{"compound": "WC", "space_group": "P-6m2", "system": "cleavage on the (01-12) plane, WC-type structure, cut between atomic planes 0.41 Å apart, with C outermost on one side and W on the other", "method": "r2SCAN", "surface broken bond density Db [per nm²]": 35.6, "longitudinal stiffness coefficient C_nnnn along the plane normal n [GPa]": 916}
{"compound": "tetragonal iridium oxide IrO₂", "space_group": "P4₂/mnm", "system": "cleavage fracture on (100) planes, rutile phase, oxygen termination on both faces, cut through a 0.53 Å interlayer gap", "method": "r2SCAN", "surface broken bond density Db [per nm²]": 14.1, "longitudinal stiffness coefficient C_nnnn along the plane normal n [GPa]": 339}
{"compound": "cubic cadmium selenide CdSe", "space_group": "F4̄3m", "system": "cleavage fracture on (111) planes, cleavage between adjacent Cd and Se planes spaced 2.65 Å apart", "method": "r2SCAN", "surface broken bond density Db [per nm²]": 6.1, "longitudinal stiffness coefficient C_nnnn along the plane normal n [GPa]": 82}